Relaxed structures from a DFT study of these cases:
- a Si dangling bond (backed by three Si, a centre of the Pb family) with N in place of the Si near the interface of Si2N2O on Si(001)
- a Si dangling bond (backed by three Si, a centre of the Pb family) near the interface of Si2N2O on Si(001)

They can include metastable forms and reference structures, such as a clean host or a free molecule. Learned potentials proposed many of the starting structures, and made any amorphous part.

A periodic cell (H7N51O25Si160, charge -2), relaxed in r2SCAN:
243
Lattice="11.5491 0 0 0 11.5491 0 -0.0578 0.2343 28.0609" pbc="T T T"
O 7.367 7.486 0.095
N 11.326 0.233 0.161
N 3.505 3.332 0.352
Si 9.496 3.911 0.712
Si 6.539 11.484 0.662
Si 1.379 0.336 0.888
Si 5.102 3.695 0.921
Si 5.903 7.63 0.863
Si 1.366 7.765 0.902
Si 9.697 0.097 0.973
Si 10.473 7.807 0.991
Si 2.075 4.019 1.132
Si 1.887 9.807 2.038
Si 5.806 1.804 2.106
Si 9.609 5.869 2.075
Si 5.955 9.645 2.094
Si 9.512 2.06 2.244
Si 5.578 5.709 2.184
Si 9.745 9.675 2.248
Si 1.661 2.086 2.409
Si 1.909 5.975 2.361
Si 3.884 9.754 3.38
Si 3.793 1.914 3.487
Si 7.63 5.811 3.453
Si 7.611 1.985 3.595
Si 11.456 5.771 3.593
Si 7.771 9.618 3.574
Si 0.076 9.747 3.616
Si 11.344 2.04 3.737
Si 3.813 5.926 3.688
Si 3.801 0.042 4.89
Si 3.808 3.879 4.873
Si 7.645 3.934 4.905
Si 7.653 7.703 4.922
Si 11.502 7.759 4.913
Si 3.839 7.891 4.92
Si 7.67 11.578 4.923
Si 11.482 0.074 5.012
Si 11.446 3.945 5.048
Si 1.891 0.067 6.3
Si 5.721 0.057 6.272
Si 1.895 3.89 6.272
Si 5.712 3.935 6.261
Si 9.514 3.932 6.345
Si 9.575 7.745 6.305
Si 1.886 7.774 6.269
Si 5.733 7.8 6.316
Si 9.551 11.592 6.345
Si 5.72 2.008 7.627
Si 1.894 5.82 7.619
Si 1.84 9.685 7.649
Si 1.878 1.994 7.658
Si 9.545 1.993 7.679
Si 5.691 5.837 7.658
Si 9.549 5.836 7.703
Si 5.705 9.72 7.688
Si 9.537 9.67 7.697
Si 3.795 2.021 9.008
Si 7.619 2.005 9.029
Si 11.488 1.998 9.016
Si 3.767 5.809 9.033
Si 7.61 5.828 9.044
Si 11.519 5.79 9.002
Si 3.746 9.698 9.03
Si 11.487 9.685 9.041
Si 7.613 9.718 9.065
Si 11.504 7.713 10.345
Si 3.737 0.114 10.365
Si 7.613 0.114 10.419
Si 11.477 0.091 10.387
Si 3.746 3.898 10.444
Si 7.616 3.897 10.436
Si 11.487 3.893 10.43
Si 3.747 7.74 10.361
Si 7.595 7.762 10.373
Si 5.64 0.097 11.726
Si 5.659 7.708 11.71
Si 9.563 7.717 11.658
Si 9.564 0.119 11.758
Si 1.835 0.207 11.777
Si 5.671 3.873 11.797
Si 9.558 3.884 11.807
Si 1.843 7.731 11.755
Si 1.823 3.888 11.869
Si 5.665 9.668 12.975
Si 9.596 9.654 12.958
Si 1.867 9.754 12.959
Si 5.697 5.811 13.122
Si 9.498 5.86 13.096
Si 5.597 1.955 13.194
Si 9.57 1.977 13.241
Si 1.814 5.836 13.21
Si 1.721 2.038 13.387
Si 7.636 9.506 14.209
Si 3.748 9.703 14.331
Si -0.023 9.857 14.294
Si 7.56 1.92 14.461
Si 7.603 5.669 14.497
Si 3.804 5.785 14.518
Si 11.362 5.964 14.51
Si 3.715 2.006 14.709
Si 11.319 2.204 14.911
Si 7.637 11.362 15.56
Si 7.604 7.692 15.716
Si 3.772 7.807 15.707
Si -0.026 8.027 15.668
Si 7.937 3.75 15.852
Si 3.78 11.452 15.897
Si 11.409 11.53 15.945
Si 3.801 4.006 16.108
Si 11.18 4.486 16.349
Si 9.557 8.223 16.889
Si 5.84 10.682 16.868
Si 5.666 8.172 17.032
Si 5.986 3.658 17.128
Si 1.873 7.884 17.09
Si 9.357 11.106 17.149
Si 1.761 4.687 17.335
Si 1.82 11.123 17.252
N 10.37 5.079 17.695
O 9.336 1.015 17.973
N 1.917 9.47 17.989
N 9.09 9.579 18.047
N 1.808 6.358 18.061
N 6.122 2.184 18.23
Si 9.941 6.538 18.372
O 5.357 7.281 18.423
O 1.591 3.536 18.53
N 1.977 0.676 18.604
N 6.333 4.692 18.569
Si 6.196 0.497 18.685
N 8.399 7.056 19.079
Si 8.892 1.474 19.444
Si 1.787 2.221 19.418
Si 6.688 3.274 19.441
Si 5.563 5.976 19.386
Si 8.346 8.764 19.452
N 11.1 7.116 19.621
N 4.906 11.206 19.588
Si 3.369 0.351 19.697
Si 1.169 6.59 19.672
Si 1.689 9.483 19.692
N 7.543 0.478 19.843
N 8.295 3.031 19.916
H 8.117 6.567 19.924
O 6.865 9.34 19.925
N 3.426 2.049 19.985
N 4.169 5.151 20.004
O 0.123 9.718 20.077
O 10.159 1.187 20.426
N 2.152 7.948 20.358
Si 4.175 3.428 20.645
N 2.573 10.65 20.611
Si 10.894 8.427 20.708
Si 5.563 9.999 20.716
O 5.772 3.13 20.809
N 1.386 5.342 20.783
O 6.323 6.481 20.809
N 0.853 2.499 20.943
N 9.263 8.768 20.937
Si 3.047 5.488 21.232
N 4.77 8.596 21.435
Si 7.533 0.34 21.55
Si 10.881 2.086 21.567
Si 8.465 3.274 21.629
O 10.074 3.507 21.78
Si 1.383 3.925 21.762
Si 3.116 8.145 21.807
N 3.103 3.89 21.867
N 6.067 11.136 21.967
H 7.724 4.442 22.086
Si 5.951 7.45 22.079
O 0.014 8.213 22.189
Si 2.462 10.791 22.277
N 8.746 10.98 22.319
N 8.068 1.779 22.453
N 3.084 6.595 22.519
Si 8.715 9.294 22.457
O 3.646 0.19 22.748
N 7.203 8.474 22.742
O 1.108 11.421 22.849
N 2.636 9.274 22.996
Si 5.18 0.325 23.199
N 10.778 1.431 23.196
Si 9.161 0.727 23.376
N 5.208 2.038 23.384
H 6.072 2.559 23.363
N 0.839 4.278 23.429
N 5.41 6.387 23.454
H 6.8 8.839 23.605
Si 11.124 8.087 23.736
Si 0.829 1.092 23.875
O 7.971 6.056 23.864
N 10.556 6.509 23.936
N 9.756 9.133 23.908
N 2.221 2.128 23.954
Si 3.801 5.98 23.979
Si 3.897 2.608 24.28
N 3.523 4.318 24.442
Si 11.342 5.11 24.413
Si 6.547 5.97 24.602
Si 2.219 9.373 24.641
Si 1.915 3.681 24.654
Si 9.235 5.952 24.819
N 0.902 8.229 24.845
N 5.443 11.353 24.803
N 8.541 11.579 24.885
N 9.896 4.361 25.012
H 1.802 10.704 24.967
H 5.236 10.409 25.104
O 6.558 4.472 25.226
Si 9.22 10.044 25.261
O 0.572 0.729 25.443
N 3.228 6.786 25.408
O 3.477 9.304 25.745
O 6.453 7.112 25.772
N 0.674 5.55 25.879
Si 1.528 6.992 25.869
N 4.133 2.069 25.959
Si 5.426 0.971 26.055
N 6.868 1.956 26.139
O 8.091 9.2 26.099
O 8.936 6.694 26.238
Si 8.264 0.982 26.35
N 9.797 1.747 26.322
N 1.641 3.251 26.324
O 10.42 10.498 26.276
Si 9.771 3.441 26.437
Si 10.983 0.486 26.532
Si 6.881 3.623 26.592
Si 7.716 7.714 26.596
Si 3.566 7.946 26.647
Si 2.946 2.434 27.131
Si 0.803 4.428 27.248
N 8.376 3.891 27.353
N 2.003 7.676 27.391
O 5.447 11.656 27.448
O 5.79 4.226 27.582
H 10.015 8.194 27.64
N 10.794 3.986 27.695
O 4.73 8.021 27.73
O 2.403 1.018 27.783
N 8.141 0.285 27.989

A periodic cell (H7N51O25Si160), relaxed in r2SCAN:
243
Lattice="11.5491 0 0 0 11.5491 0 -0.0578 0.2343 28.0609" pbc="T T T"
O 7.362 7.471 0.102
N 11.328 0.23 0.167
N 3.504 3.333 0.356
Si 9.495 3.909 0.716
Si 6.539 11.481 0.667
Si 1.384 0.332 0.891
Si 5.104 3.698 0.92
Si 5.897 7.627 0.864
Si 1.368 7.765 0.907
Si 9.702 0.096 0.983
Si 10.479 7.804 0.991
Si 2.077 4.02 1.139
Si 1.897 9.806 2.038
Si 5.814 1.806 2.101
Si 9.621 5.867 2.08
Si 5.962 9.642 2.094
Si 9.524 2.06 2.249
Si 5.585 5.708 2.185
Si 9.756 9.671 2.25
Si 1.67 2.084 2.41
Si 1.92 5.977 2.365
Si 7.641 5.811 3.448
Si 3.897 9.754 3.376
Si 3.805 1.914 3.481
Si 7.621 1.985 3.59
Si 11.472 5.773 3.601
Si 7.783 9.615 3.569
Si 0.09 9.745 3.616
Si 11.357 2.041 3.741
Si 3.824 5.925 3.689
Si 3.822 0.043 4.881
Si 3.827 3.877 4.868
Si 7.663 3.933 4.898
Si 7.675 7.701 4.915
Si 11.529 7.764 4.92
Si 3.86 7.893 4.914
Si 7.689 11.577 4.912
Si 11.505 0.073 5.011
Si 11.471 3.944 5.051
Si 1.92 0.07 6.293
Si 5.745 0.056 6.258
Si 1.924 3.891 6.274
Si 5.733 3.932 6.252
Si 9.534 3.931 6.338
Si 9.597 7.746 6.299
Si 1.921 7.784 6.275
Si 5.758 7.799 6.303
Si 9.57 11.592 6.334
Si 5.747 2.004 7.613
Si 1.932 5.824 7.616
Si 5.722 5.837 7.641
Si 1.914 1.992 7.655
Si 9.569 1.99 7.668
Si 9.576 5.836 7.691
Si 1.893 9.7 7.657
Si 5.742 9.72 7.67
Si 9.565 9.673 7.686
Si 3.835 2.015 9.004
Si 7.643 2.002 9.015
Si 11.519 1.996 8.997
Si 0.001 5.795 8.983
Si 3.812 5.814 9.025
Si 7.637 5.829 9.028
Si 3.812 9.715 9.041
Si 11.523 9.689 9.017
Si 7.64 9.718 9.051
Si -0.005 7.721 10.317
Si 3.823 0.129 10.396
Si 7.641 0.112 10.408
Si 11.521 0.089 10.363
Si -0.021 3.893 10.4
Si 3.8 3.897 10.427
Si 7.647 3.897 10.413
Si 3.802 7.748 10.351
Si 7.624 7.763 10.353
Si 9.599 7.729 11.616
Si 9.597 0.1 11.716
Si 1.887 0.171 11.745
Si 1.888 7.737 11.717
Si 5.707 7.727 11.715
Si 5.726 0.134 11.801
Si 1.872 3.886 11.825
Si 5.721 3.877 11.795
Si 9.595 3.886 11.764
Si 9.615 9.649 12.935
Si 9.552 5.871 13.035
Si 1.896 9.733 12.954
Si 5.694 9.672 13.009
Si 1.877 5.841 13.148
Si 5.718 5.813 13.111
Si 9.635 1.962 13.171
Si 1.845 2.007 13.298
Si 5.724 2.026 13.285
Si 7.679 9.552 14.227
Si 3.759 9.692 14.348
Si -0.013 9.809 14.27
Si 7.659 5.763 14.441
Si 11.429 5.913 14.422
Si 3.825 5.784 14.508
Si 7.747 1.984 14.565
Si 3.772 1.995 14.707
Si 11.448 2.06 14.729
Si -0.031 7.958 15.629
Si 7.663 11.392 15.601
Si 7.565 7.719 15.72
Si 3.757 7.788 15.72
Si 8.062 3.969 15.934
Si 3.788 11.448 15.906
Si 11.432 11.481 15.919
Si 11.127 4.173 15.983
Si 3.768 4 16.082
N 9.57 4.321 16.73
Si 9.542 8.217 16.84
Si 5.841 10.701 16.887
Si 1.828 7.854 17.071
Si 5.632 8.184 17.058
Si 5.996 3.7 17.188
Si 1.816 11.104 17.248
Si 9.386 11.129 17.158
Si 1.604 4.614 17.31
O 9.363 1.016 18.001
N 1.625 6.294 18.021
N 1.89 9.437 17.966
N 9.112 9.559 18.028
N 6.143 2.21 18.234
O 5.335 7.279 18.438
O 1.42 3.49 18.512
Si 9.798 6.651 18.489
N 1.925 0.653 18.601
N 6.352 4.713 18.617
Si 6.178 0.515 18.708
N 8.282 7.126 19.12
Si 1.722 2.196 19.422
Si 5.531 5.982 19.417
Si 8.891 1.473 19.47
Si 6.69 3.278 19.48
Si 8.304 8.85 19.467
N 4.875 11.228 19.597
Si 3.326 0.345 19.692
Si 1.131 6.545 19.687
N 11.014 7.023 19.678
Si 1.661 9.449 19.67
N 7.531 0.489 19.853
N 3.383 2.058 19.931
N 8.301 3.039 19.935
O 6.826 9.388 19.915
N 4.134 5.138 19.987
H 7.989 6.687 19.991
O 0.076 9.63 20.012
N 2.111 7.906 20.331
O 10.149 1.171 20.45
Si 4.145 3.41 20.637
N 2.527 10.624 20.59
Si 10.847 8.406 20.748
Si 5.522 10.021 20.736
O 5.741 3.111 20.811
N 1.357 5.305 20.786
O 6.29 6.484 20.832
N 9.226 8.79 20.94
N 0.836 2.472 20.96
Si 3.024 5.466 21.235
N 4.737 8.597 21.423
Si 7.516 0.347 21.571
Si 10.867 2.065 21.601
Si 8.465 3.276 21.661
O 10.075 3.501 21.792
Si 1.369 3.891 21.791
Si 3.087 8.129 21.8
N 3.088 3.871 21.864
N 6.049 11.145 21.972
H 7.718 4.45 22.092
Si 5.915 7.457 22.106
O -0.013 8.209 22.2
Si 2.431 10.778 22.266
N 8.729 10.985 22.33
N 8.057 1.782 22.469
N 3.069 6.58 22.508
Si 8.684 9.303 22.485
N 7.17 8.486 22.748
O 3.627 11.731 22.69
O 1.086 11.424 22.835
N 2.6 9.259 22.979
Si 5.145 0.328 23.202
N 10.763 1.421 23.222
Si 9.144 0.723 23.406
N 5.18 2.039 23.373
H 6.058 2.539 23.404
N 0.824 4.264 23.436
N 5.389 6.392 23.464
H 6.786 8.823 23.633
Si 11.101 8.08 23.76
Si 0.824 1.08 23.892
O 7.953 6.06 23.859
N 10.539 6.5 23.933
N 9.733 9.128 23.916
N 2.211 2.122 23.957
Si 3.782 5.975 23.988
Si 3.886 2.608 24.296
N 3.505 4.315 24.438
Si 11.327 5.102 24.421
Si 6.533 5.967 24.609
Si 2.206 9.363 24.638
Si 1.901 3.675 24.67
Si 9.216 5.941 24.818
N 5.403 11.355 24.8
N 0.885 8.226 24.85
H 1.803 10.704 24.938
N 8.518 11.57 24.898
N 9.881 4.351 25.009
H 5.214 10.408 25.104
O 6.552 4.465 25.22
Si 9.204 10.04 25.281
N 3.212 6.788 25.404
O 0.576 0.711 25.455
O 3.466 9.298 25.733
O 6.442 7.109 25.774
N 0.671 5.539 25.875
Si 1.516 6.987 25.877
N 4.131 2.074 25.966
Si 5.418 0.967 26.062
N 6.861 1.951 26.138
O 8.078 9.192 26.109
O 8.924 6.686 26.235
N 9.795 1.739 26.317
N 1.635 3.242 26.334
O 10.413 10.493 26.279
Si 8.258 0.982 26.366
Si 9.764 3.434 26.441
Si 10.981 0.479 26.542
Si 6.875 3.619 26.594
Si 7.706 7.703 26.604
Si 3.558 7.946 26.648
Si 2.945 2.432 27.143
Si 0.798 4.422 27.257
N 8.37 3.882 27.357
N 1.997 7.674 27.392
O 5.45 11.645 27.448
O 5.783 4.234 27.575
H 10.02 8.183 27.64
N 10.788 3.982 27.693
O 4.725 8.023 27.726
O 2.409 1.013 27.787
N 8.142 0.286 27.999

A periodic cell (H7N51O25Si160), relaxed in r2SCAN:
243
Lattice="11.5491 0 0 0 11.5491 0 -0.0578 0.2343 28.0609" pbc="T T T"
O 7.367 7.484 0.098
N 11.33 0.225 0.165
N 3.509 3.33 0.36
Si 9.498 3.906 0.715
Si 6.546 11.479 0.664
Si 1.384 0.332 0.892
Si 5.108 3.695 0.922
Si 5.905 7.63 0.864
Si 1.368 7.766 0.904
Si 9.703 0.094 0.977
Si 10.478 7.808 0.992
Si 2.081 4.02 1.138
Si 1.897 9.807 2.041
Si 5.816 1.805 2.106
Si 9.62 5.869 2.078
Si 5.964 9.644 2.098
Si 9.522 2.058 2.248
Si 5.588 5.71 2.185
Si 9.754 9.675 2.253
Si 1.67 2.086 2.411
Si 1.92 5.979 2.364
Si 3.896 9.759 3.38
Si 3.805 1.917 3.486
Si 7.641 5.816 3.452
Si 7.62 1.989 3.595
Si 11.47 5.778 3.598
Si 7.782 9.621 3.576
Si 0.089 9.751 3.618
Si 11.355 2.044 3.74
Si 3.825 5.931 3.689
Si 3.818 0.048 4.889
Si 3.824 3.885 4.87
Si 7.659 3.939 4.902
Si 7.669 7.708 4.922
Si 11.522 7.769 4.92
Si 3.856 7.899 4.919
Si 7.685 11.583 4.921
Si 11.501 0.079 5.014
Si 11.464 3.95 5.049
Si 1.913 0.078 6.3
Si 5.74 0.065 6.269
Si 1.915 3.9 6.272
Si 5.729 3.943 6.257
Si 9.53 3.94 6.34
Si 1.911 7.79 6.276
Si 5.751 7.81 6.314
Si 9.592 7.754 6.304
Si 9.568 11.601 6.341
Si 5.739 2.018 7.621
Si 1.917 5.832 7.617
Si 1.901 2.005 7.657
Si 9.565 2.002 7.672
Si 5.712 5.847 7.651
Si 9.57 5.844 7.695
Si 1.874 9.705 7.661
Si 5.731 9.733 7.688
Si 9.559 9.681 7.692
Si 3.821 2.036 9.006
Si 7.639 2.015 9.019
Si 11.51 2.009 9.007
Si -0.01 5.805 8.993
Si 3.792 5.825 9.028
Si 7.632 5.842 9.035
Si 3.787 9.726 9.048
Si 11.51 9.698 9.033
Si 7.639 9.731 9.062
Si -0.019 7.727 10.333
Si 7.642 0.13 10.415
Si 11.505 0.103 10.376
Si 3.77 0.152 10.391
Si 3.768 3.915 10.437
Si 7.641 3.91 10.42
Si 11.518 3.906 10.414
Si 3.773 7.756 10.358
Si 7.625 7.774 10.365
Si 9.593 7.742 11.648
Si 9.595 0.118 11.746
Si 5.693 7.74 11.701
Si 1.869 7.758 11.741
Si 5.69 0.118 11.75
Si 1.851 0.218 11.778
Si 5.704 3.892 11.786
Si 9.586 3.898 11.781
Si 1.848 3.907 11.859
Si 5.673 9.684 12.987
Si 9.616 9.666 12.965
Si 1.881 9.769 12.96
Si 5.695 5.829 13.103
Si 9.566 5.869 13.065
Si 5.611 2.006 13.217
Si 9.648 1.995 13.207
Si 1.851 5.863 13.181
Si 1.747 2.058 13.37
Si 7.65 9.523 14.205
Si 3.753 9.709 14.338
Si -0.007 9.879 14.296
Si 7.659 1.842 14.437
Si 7.656 5.819 14.448
Si 3.821 5.811 14.523
Si 11.419 6.007 14.488
Si 3.721 1.991 14.715
Si 11.358 2.194 14.901
Si 7.492 3.814 15.636
Si 7.632 11.339 15.603
Si 3.771 7.819 15.723
Si -0.016 8.049 15.668
Si 7.598 7.755 15.759
Si 3.771 11.448 15.913
Si 11.414 11.537 15.96
Si 3.745 4.003 16.072
Si 11.209 4.507 16.288
Si 9.576 8.257 16.897
Si 5.818 10.694 16.899
Si 1.865 7.89 17.1
Si 5.645 8.186 17.065
Si 5.824 3.65 17.247
Si 9.367 11.126 17.175
Si 1.812 11.123 17.273
Si 1.756 4.689 17.365
N 10.158 5.076 17.484
O 9.31 1.05 17.967
N 1.91 9.466 17.993
N 1.77 6.346 18.058
N 9.094 9.592 18.052
N 6.09 2.192 18.259
Si 9.891 6.518 18.333
O 5.337 7.275 18.434
O 1.562 3.527 18.526
N 1.963 0.677 18.612
N 6.311 4.691 18.588
Si 6.174 0.493 18.723
N 8.364 7.054 19.038
Si 1.774 2.216 19.436
Si 5.539 5.984 19.419
Si 8.887 1.479 19.46
Si 6.689 3.276 19.479
Si 8.327 8.76 19.456
N 11.063 7.042 19.6
N 4.887 11.198 19.607
Si 3.349 0.341 19.718
Si 1.152 6.57 19.694
Si 1.665 9.464 19.7
N 7.533 0.488 19.848
N 8.296 3.04 19.926
H 8.082 6.563 19.884
O 6.848 9.344 19.906
N 3.421 2.048 19.98
N 4.152 5.142 20.011
O 0.085 9.655 20.043
O 10.161 1.179 20.418
N 2.134 7.927 20.356
N 2.536 10.639 20.609
Si 4.165 3.415 20.671
Si 10.863 8.37 20.699
Si 5.555 9.987 20.737
O 5.766 3.133 20.829
N 1.375 5.32 20.79
O 6.322 6.479 20.817
N 0.849 2.488 20.947
N 9.237 8.729 20.932
Si 3.035 5.475 21.25
N 4.758 8.58 21.433
Si 7.532 0.329 21.563
Si 10.879 2.067 21.578
Si 8.47 3.269 21.655
O 10.08 3.496 21.779
Si 1.373 3.907 21.788
Si 3.104 8.132 21.816
N 3.093 3.879 21.879
N 6.067 11.126 21.972
H 7.728 4.438 22.104
Si 5.942 7.441 22.101
O -0.006 8.168 22.171
Si 2.45 10.781 22.282
N 8.755 10.967 22.306
N 8.073 1.766 22.455
N 3.075 6.584 22.527
Si 8.711 9.281 22.462
N 7.19 8.478 22.742
O 3.646 11.736 22.705
O 1.102 11.416 22.853
N 2.626 9.265 22.995
Si 5.168 0.321 23.202
N 10.778 1.418 23.201
Si 9.165 0.708 23.384
N 5.199 2.034 23.377
H 6.075 2.538 23.413
N 0.831 4.261 23.439
N 5.404 6.377 23.46
H 6.79 8.85 23.605
Si 11.12 8.065 23.733
Si 0.833 1.084 23.888
O 7.964 6.054 23.865
N 10.549 6.492 23.938
N 9.758 9.121 23.9
N 2.222 2.12 23.958
Si 3.796 5.972 23.995
Si 3.897 2.601 24.294
N 3.519 4.31 24.446
Si 11.335 5.096 24.424
Si 6.544 5.96 24.611
Si 2.212 9.361 24.646
Si 1.913 3.672 24.669
Si 9.227 5.938 24.824
N 0.899 8.212 24.837
N 5.423 11.347 24.802
N 8.538 11.562 24.882
N 9.889 4.346 25.015
H 1.792 10.693 24.963
H 5.226 10.4 25.103
O 6.56 4.459 25.224
Si 9.224 10.029 25.262
N 3.226 6.78 25.416
O 0.578 0.721 25.452
O 3.473 9.296 25.741
O 6.447 7.101 25.778
N 0.677 5.536 25.88
Si 1.525 6.982 25.873
N 4.138 2.066 25.967
Si 5.425 0.96 26.062
N 6.87 1.943 26.135
O 8.094 9.185 26.093
O 8.931 6.679 26.243
N 9.799 1.732 26.318
N 1.643 3.239 26.335
O 10.425 10.487 26.272
Si 8.265 0.97 26.351
Si 9.77 3.427 26.443
Si 10.986 0.474 26.537
Si 6.882 3.61 26.595
Si 7.714 7.703 26.599
Si 3.563 7.943 26.652
Si 2.952 2.429 27.142
Si 0.803 4.418 27.256
N 8.376 3.876 27.36
N 1.998 7.675 27.392
O 5.452 11.643 27.452
O 5.791 4.221 27.58
H 10.018 8.191 27.642
N 10.795 3.974 27.698
O 4.726 8.023 27.736
O 2.413 1.012 27.791
N 8.146 0.278 27.993

A periodic cell (H7N51O25Si160, charge +1, net moment 1 μB), relaxed in r2SCAN:
243
Lattice="11.5491 0 0 0 11.5491 0 -0.0578 0.2343 28.0609" pbc="T T T"
O 7.369 7.48 0.096
N 11.331 0.225 0.168
N 3.51 3.327 0.363
Si 9.499 3.906 0.715
Si 6.548 11.476 0.666
Si 1.385 0.33 0.893
Si 5.11 3.694 0.922
Si 5.909 7.627 0.866
Si 1.367 7.764 0.905
Si 9.704 0.093 0.979
Si 10.476 7.806 0.993
Si 2.083 4.018 1.141
Si 1.896 9.804 2.042
Si 5.815 1.803 2.106
Si 9.619 5.867 2.081
Si 5.966 9.642 2.1
Si 9.521 2.057 2.25
Si 5.589 5.708 2.187
Si 9.753 9.673 2.254
Si 1.67 2.084 2.413
Si 1.919 5.978 2.366
Si 3.895 9.756 3.379
Si 3.804 1.914 3.486
Si 7.639 5.813 3.455
Si 7.619 1.986 3.595
Si 11.468 5.776 3.6
Si 7.781 9.619 3.578
Si 0.088 9.748 3.618
Si 11.354 2.042 3.741
Si 3.824 5.929 3.689
Si 3.816 0.044 4.888
Si 3.821 3.881 4.87
Si 7.654 3.935 4.905
Si 7.665 7.706 4.923
Si 11.518 7.767 4.92
Si 3.853 7.897 4.918
Si 7.682 11.581 4.922
Si 11.497 0.076 5.014
Si 11.461 3.947 5.051
Si 1.91 0.075 6.298
Si 5.736 0.061 6.27
Si 1.913 3.896 6.272
Si 5.722 3.938 6.26
Si 9.526 3.936 6.341
Si 1.908 7.787 6.274
Si 5.746 7.808 6.314
Si 9.588 7.752 6.304
Si 9.564 11.598 6.341
Si 5.731 2.011 7.625
Si 1.912 5.83 7.615
Si 5.705 5.845 7.65
Si 1.896 2 7.657
Si 9.56 1.998 7.672
Si 9.564 5.841 7.694
Si 1.869 9.702 7.66
Si 5.725 9.73 7.689
Si 9.554 9.679 7.691
Si 3.811 2.026 9.012
Si 7.634 2.01 9.018
Si 11.505 2.004 9.006
Si -0.015 5.801 8.989
Si 3.786 5.823 9.026
Si 7.625 5.838 9.031
Si 3.78 9.722 9.05
Si 11.504 9.693 9.03
Si 7.634 9.727 9.062
Si 11.525 7.722 10.329
Si 3.756 0.142 10.404
Si 7.633 0.127 10.416
Si 11.497 0.097 10.373
Si 3.758 3.913 10.432
Si 7.633 3.908 10.415
Si 11.512 3.903 10.409
Si 3.766 7.754 10.358
Si 7.619 7.77 10.363
Si 9.588 7.735 11.643
Si 9.589 0.112 11.742
Si 5.688 7.74 11.7
Si 1.859 7.754 11.74
Si 5.685 0.111 11.756
Si 1.829 0.205 11.793
Si 5.695 3.888 11.778
Si 9.577 3.894 11.772
Si 1.839 3.905 11.856
Si 1.861 9.75 12.98
Si 5.664 9.679 12.996
Si 9.606 9.658 12.96
Si 5.678 5.824 13.09
Si 9.558 5.862 13.061
Si 5.593 2.01 13.214
Si 9.636 1.993 13.196
Si 1.852 5.861 13.178
Si 1.74 2.059 13.369
Si 7.649 9.522 14.208
Si 3.743 9.71 14.343
Si 11.509 9.869 14.317
Si 7.65 1.825 14.422
Si 7.643 5.804 14.435
Si 3.816 5.808 14.525
Si 11.416 6.012 14.479
Si 3.709 1.991 14.719
Si 11.346 2.19 14.886
Si 7.431 3.795 15.591
Si 7.625 11.337 15.608
Si 3.761 7.818 15.718
Si -0.023 8.021 15.702
Si 7.551 7.734 15.754
Si 3.766 11.45 15.914
Si 11.418 11.546 15.968
Si 3.738 4.003 16.075
Si 11.249 4.502 16.276
Si 9.519 8.288 16.862
Si 5.811 10.699 16.908
Si 1.877 7.892 17.114
Si 5.62 8.196 17.072
Si 9.373 11.155 17.168
Si 5.811 3.648 17.253
Si 1.818 11.128 17.283
Si 1.776 4.688 17.376
N 10.184 5.143 17.451
O 9.314 1.065 17.97
N 1.916 9.468 17.996
N 9.099 9.596 18.033
N 1.783 6.347 18.066
N 6.092 2.196 18.261
Si 9.939 6.502 18.387
O 5.338 7.276 18.436
O 1.559 3.527 18.531
N 1.966 0.679 18.619
N 6.317 4.698 18.582
Si 6.176 0.498 18.73
N 8.399 7.099 18.978
Si 1.777 2.218 19.446
Si 5.531 5.982 19.421
Si 8.891 1.485 19.468
Si 6.695 3.282 19.48
Si 8.336 8.789 19.456
N 11.084 7.06 19.598
N 4.892 11.199 19.609
Si 3.355 0.344 19.726
Si 1.181 6.576 19.705
Si 1.675 9.471 19.706
N 7.539 0.491 19.848
H 8.017 6.556 19.752
N 8.304 3.051 19.924
O 6.853 9.347 19.896
N 3.427 2.051 19.98
N 4.153 5.143 20.017
O 0.091 9.664 20.035
O 10.17 1.183 20.416
N 2.142 7.935 20.361
N 2.542 10.641 20.613
Si 4.171 3.413 20.681
Si 10.873 8.392 20.709
Si 5.56 9.988 20.743
O 5.774 3.14 20.829
N 1.378 5.324 20.796
O 6.35 6.484 20.796
N 9.243 8.737 20.925
N 0.853 2.49 20.951
Si 3.039 5.475 21.262
N 4.77 8.572 21.426
Si 7.537 0.331 21.568
Si 10.884 2.068 21.584
Si 8.475 3.273 21.661
O 10.085 3.499 21.775
Si 1.376 3.906 21.799
Si 3.117 8.136 21.825
N 3.096 3.879 21.883
N 6.073 11.127 21.974
H 7.734 4.444 22.105
Si 5.956 7.433 22.096
O 0 8.173 22.172
Si 2.458 10.787 22.289
N 8.764 10.969 22.302
N 8.08 1.768 22.453
N 3.079 6.587 22.531
Si 8.717 9.285 22.467
O 3.654 0.2 22.689
N 7.2 8.475 22.735
O 1.107 11.418 22.854
N 2.642 9.271 23
Si 5.172 0.327 23.203
N 10.783 1.419 23.203
Si 9.172 0.709 23.389
N 5.202 2.041 23.375
H 6.08 2.539 23.443
N 0.835 4.262 23.441
N 5.412 6.37 23.448
H 6.806 8.828 23.608
Si 11.126 8.066 23.74
Si 0.838 1.085 23.894
O 7.97 6.052 23.859
N 10.554 6.493 23.936
N 9.764 9.123 23.899
N 2.226 2.123 23.959
Si 3.804 5.973 24.001
Si 3.901 2.603 24.3
N 3.522 4.312 24.448
Si 11.338 5.097 24.427
Si 6.55 5.956 24.607
Si 1.916 3.676 24.676
Si 2.22 9.364 24.653
Si 9.23 5.938 24.822
N 0.908 8.213 24.836
N 5.422 11.349 24.801
N 8.539 11.561 24.88
N 9.893 4.346 25.014
H 1.798 10.697 24.963
H 5.233 10.4 25.099
O 6.564 4.456 25.221
Si 9.226 10.03 25.266
N 3.235 6.785 25.416
O 0.582 0.72 25.455
O 3.477 9.3 25.749
O 6.449 7.101 25.769
N 0.687 5.533 25.878
Si 1.533 6.981 25.875
N 4.14 2.065 25.97
Si 5.426 0.958 26.066
N 6.871 1.942 26.134
O 8.094 9.184 26.089
O 8.932 6.679 26.239
N 9.801 1.732 26.315
N 1.645 3.237 26.338
O 10.427 10.488 26.272
Si 8.267 0.971 26.353
Si 9.772 3.427 26.443
Si 10.988 0.475 26.54
Si 6.884 3.609 26.595
Si 7.714 7.701 26.597
Si 3.568 7.946 26.658
Si 2.953 2.426 27.146
Si 0.805 4.417 27.26
N 8.378 3.875 27.359
N 2.002 7.673 27.393
O 5.455 11.638 27.452
O 5.79 4.221 27.578
H 10.014 8.19 27.643
N 10.795 3.976 27.697
O 4.731 8.023 27.739
O 2.414 1.009 27.794
N 8.148 0.277 27.993
